{"formula": "interstitial O in non-crystalline In2O3", "case": "at a site where it rests at charge 0 as a peroxide ion, with O bonded to In at 2.20 Å, In at 2.49 Å, In at 2.58 Å, In at 2.65 Å, and O bonded to In at 2.21 Å, In at 2.27 Å, In at 2.31 Å, Fermi level at the conduction band minimum, against ½O2", "xc": "r²SCAN", "remark": "a learned potential made the glass; not checked against measurements, and a related check on crystals missed; one site in one model", "E_form, charge state -2 [eV]": -0.13}
{"formula": "β-YF3", "case": "argon interstitial defect (Ar_i), μi = μi(pure element) for every species", "xc": "rev-vdW-DF2 with HSE06 band edges", "remark": "a lower state may be missing; not checked against measurements", "defect formation enthalpy with the Fermi energy at midgap [eV]": 5.04, "lowest-formation-energy charge state at midgap [e]": 0.00}
{"formula": "Rh", "sg": "Fm-3m", "case": "Ti-H pair (Ti on Rh's site and interstitial H), 108-site supercell", "xc": "r²SCAN", "remark": "not checked against measurements; only an order of magnitude, with no vibrational entropy", "log10 of the equilibrium association constant K = [XY]/([X][Y]) in dilute solution at 100 °C (pair and free-solute concentrations per host atom)": 1.9, "log10 of the equilibrium association constant K = [XY]/([X][Y]) in dilute solution at 400 °C (pair and free-solute concentrations per host atom)": 1.8}
{"formula": "transfer of an H atom from adsorbed Mo((CH3)3CN)2(N(CH3)2)2 to the Mo(321) surface, giving Mo(CH3C(CH2)(CH3)N)((CH3)3CN)(N(CH3)2)2* + H*, with 5.4 Si atoms per nm² already adsorbed", "case": "1.67 nm² of surface per periodic cell", "xc": "RPBE//rev-vdW-DF2", "apparent activation barrier, referenced to the gas-phase reactant [eV]": 1.16}
{"formula": "vapor-phase ligand metathesis of W(CH3)2F4 with Al(CH3)3 giving W(CH3)3F3 and Al(CH3)2F", "xc": "r²SCAN-D4//ωB97X-D3(BJ)", "remark": "not checked against measurements", "enthalpy change of the reaction at 298 K [kJ mol⁻¹]": -36.6}
{"formula": "β-MoSi2", "sg": "P6222", "case": "interstitial Pt", "xc": "r²SCAN", "remark": "may be far off, from a poor partition", "net atomic charge of Pt from Bader analysis, defect charge state 0 [e]": -3.08}
{"formula": "amorphous indium gallium zinc oxide with an atomic ratio of In:Ga:Zn = 2:3:1", "case": "O atom (bonded to 3 In and 1 Zn; 3.37 Å from the defect) at an O vacancy holding two H (charge 0; as two H on metals; the missing O was bonded to 1 In and 2 Ga; nearest metals In at 1.9 Å, Ga at 2.0 Å, Ga at 2.5 Å, Ga at 3.2 Å and Ga at 3.6 Å)", "xc": "HSE06 on r²SCAN geometries", "remark": "such values missed their lab check; a learned potential made the glass; includes a lasting rearrangement of the glass", "electric quadrupole coupling constant C_Q of the O-17 nucleus [MHz]": 3.13}
{"formula": "hexagonal AlN (P63mc) with S substituting for 6.25% of the N atoms (3.0×10²¹ cm⁻³)", "case": "periodic charge-neutral doping, pristine r2SCAN lattice constants", "xc": "r²SCAN", "remark": "not checked against measurements", "average relative lattice constant change expected on relaxing the supercell [%]": 1.458, "lattice strain parallel to c on releasing the cell constraint [%]": 1.939, "strain normal to the c axis if the cell were allowed to relax [%]": 1.218, "Δa/a per unit doping concentration [Å^3]": 4.86, "calculated band gap change due to dopant-induced lattice strain alone [eV]": -0.362}
{"formula": "pristine monoclinic WO3(001)", "case": "etch step *W + *OH + HBr(g) → *W-Br + H2O(g) (HBr turning OH into H2O; once the site has reacted with 1 HBr), simulation cell with a 1.08 nm² cross-section parallel to the surface", "xc": "HSE06-D3(BJ)//r²SCAN+rVV10", "remark": "not checked against measurements; other bonds change too", "reaction energy from the separated reactants to the separated products, at the best site found [eV]": 0.12}
{"formula": "hydroxylated m-HfO2(-111) surface with terminal OH, bridging OH and H2O coverages of 2.3, 2.3 and 2.3 nm⁻²", "case": "C atom (bonded to O and 2 C, and to O of the surface) of intact adsorbed hexafluoroacetylacetone (enol), coverage 0.76 × 10¹⁴ cm⁻²", "xc": "PBEsol ΔSCF on r²SCAN+rVV10 geometries", "remark": "its lab check passed, but had no case like this; at best metastable, as a reacted form is lower; a bond of the surface opens", "EB(C 1s) (adsorbate-free surface E_vac = 0, calibrated to one experimental line) [eV]": 293.33}
{"formula": "the reaction CH2C(C)CH2* → CH2C(C)CH* + H* on Al-terminated D023-ZrAl3(110)", "xc": "optB88-vdW//rev-vdW-DF2", "remark": "not checked against measurements", "reaction energy with each species adsorbed separately [eV]": 0.12}
{"formula": "isolated Cr adatom at the A step of stepped Au(111) (square microfacet)", "xc": "RPBE", "remark": "the same calculation in r2SCAN+rVV10 missed its lab check on metal adatoms", "adsorption energy at the step foot, relative to the free atom (negative = bound) [eV]": -2.686}
{"formula": "amorphous SiO2 with 4.1 OH per nm²", "case": "band of the antisymmetric Si-C stretch of CH3 bonded to Si (mixed with the skeletal bend at Si bonded to two C, Cl and O; one mode per cell) at the reacting site after the step O-H* + SiMe3Cl → O-SiMe2Cl* + CH4, 1.5 nm² cell", "xc": "rev-vdW-DF2", "remark": "such values missed their lab check in r2SCAN+rVV10; one small patch, and a learned potential made the glass; the product may have lower forms", "harmonic wavenumber [1/cm]": 795}
{"formula": "amorphous indium gallium zinc oxide with an atomic ratio of In:Ga:Zn = 3:2:1", "case": "Ga atom (neighbours O at 1.83, 1.88 and 1.89 Å; H at 1.58 Å; nearest metal In at 3.07 Å; 1.58 Å from the defect) at an O vacancy holding two H (charge 0; as two H on metals; the missing O was bonded to 2 In and 2 Ga; nearest metals Ga at 1.6 Å, Ga at 1.9 Å, In at 2.9 Å, In at 3.4 Å and In at 3.5 Å)", "xc": "r²SCAN", "remark": "not checked against measurements; a learned potential made the glass; includes a lasting rearrangement of the glass; with the core hole its sign may differ", "ΔEB(Ga 1s, initial state) with respect to the pristine-film Ga average [eV]": 0.33, "Ga 1s binding energy shift without final-state effects, relative to the same atom in the absence of the defect [eV]": 0.07}
{"formula": "P at the coincidence interface of Ir(111) with two sheets of graphene", "case": "one solute atom per 0.83 nm², matched at 13:16 surface cells, rotated by 13.9°, graphene strained by -0.5% and -0.5%", "xc": "rev-vdW-DF2", "remark": "not checked against measurements; an idealized interface, with no sites tried inside the graphene", "min E_seg vs. substitutional solute in bulk Ir (E_seg < 0: segregation favored) [eV]": -2.25}
{"formula": "amorphous gallium zinc oxide with an atomic Ga:Zn ratio of 1:1", "case": "O atom (bonded to 2 Ga and 1 Zn; 1.61 Å from the defect) at interstitial H (charge +1; as a hydroxyl; nearest metals Ga at 2.3 Å, Zn at 2.4 Å, Zn at 2.5 Å, Ga at 2.7 Å and Ga at 2.8 Å)", "xc": "r²SCAN", "remark": "such values missed their lab check; a learned potential made the glass", "electric quadrupole coupling constant C_Q of the O-17 nucleus [MHz]": 2.91, "quadrupolar asymmetry": 0.49}
{"formula": "α-AlF3(01-12) at its sixfold site", "case": "reaction Al(CH3)3* → Al vacancy + Al(CH3)3(g) at a top Al atom (originally bonded to 6 F), 1.92 nm² cell", "xc": "RPBE//r²SCAN+rVV10", "remark": "not checked against measurements", "desorption energy of the etching product [eV]": 1.34}
{"formula": "GaP", "case": "cadmium–nitrogen complex (Cd_Ga–N_P), -1 charge state, C_3v configuration", "xc": "PBEsol at r²SCAN's lattice", "mean N–Ga distance over 3 neighbors of the defect N atom in a 64-site cell with one k-point [Å]": 1.991}
{"formula": "Ge4SeS3", "sg": "P-1", "case": "interstitial Na, an ordered alloy", "xc": "r²SCAN+rVV10", "net atomic charge of Na from Bader analysis, defect charge state +1 [e]": 0.81}
{"formula": "Ti on Si's site near the interface of pseudomorphic Si0.75Ge0.25 on Si(001)", "case": "2.1 Å into the Si0.75Ge0.25 from interface 1, at a site bonded to 4 Si", "xc": "HISS", "remark": "one site in one model; shallow levels aren't counted", "q(EF = E_VBM), Si0.75Ge0.25 [e]": 0.00, "stable charge state for the Fermi level at the Si0.75Ge0.25 conduction band minimum [e]": -1}
{"formula": "(111) face of bare iridium", "case": "ordered monolayer of the amine C6H7N (R-NH2 → RNH2*, R = phenyl), 5.24 molecules per square nanometre, with 2 in the computational cell", "xc": "rev-vdW-DF2", "remark": "not checked against measurements", "Φ_bare [eV]": 5.79}
{"formula": "YAG (Y3Al5O12)", "sg": "Ia-3d", "case": "Rh on Y's site", "xc": "DD-RSH-CAM", "remark": "this charge state isn't settled", "dNN(Rh–O) at q = +4 [Å]": 1.95, "distance of the Rh atom from the lattice site, charge +4 [Å]": 0.53, "dNN(Rh–O) at q = +3 [Å]": 1.95, "distance of the Rh atom from the lattice site, charge +3 [Å]": 0.50}
{"formula": "the reaction CH2C(CH)CH2* → CH2C(C)CH2* + H* on Al-terminated Ni2Al3(10-11)", "xc": "harmonic transition-state theory on optB88-vdW//rev-vdW-DF2", "remark": "the same calculation in rev-vdW-DF2 missed its lab check on barriers", "log10 of the rate constant of the forward reaction in s⁻¹ at 200 °C": -3.2, "log10 of the rate constant of the forward reaction in s⁻¹ at 300 °C": -0.3, "log10 of the rate constant of the forward reaction in s⁻¹ at 400 °C": 1.8, "log10 kb (s⁻¹ per site, unit coverages) at 300 °C": -0.5}
{"formula": "wurtzite AlN", "sg": "P63mc", "case": "Li on Al's site next to Ti on Al's site, charge -1", "xc": "r²SCAN", "remark": "such values missed their lab check, which had only other elements", "initial-state EB(defective) − EB(pristine) for Al 2p, averaged over 2 atoms 2.7 Å from the defect center [eV]": -0.64, "initial-state EB(defective) − EB(pristine) for Al 2p, averaged over 2 atoms 3.4 Å from the defect center [eV]": -0.81, "Al 2p binding energy shift relative to defect-free bulk in the initial-state approximation (single atom 3.7 Å from the defect centre) [eV]": -0.62, "initial-state EB(defective) − EB(pristine) for Al 2p, averaged over 2 atoms 4.1 Å from the defect center [eV]": -0.82, "initial-state EB(defective) − EB(pristine) for Al 2p, averaged over 2 atoms 4.3 Å from the defect center [eV]": -0.78}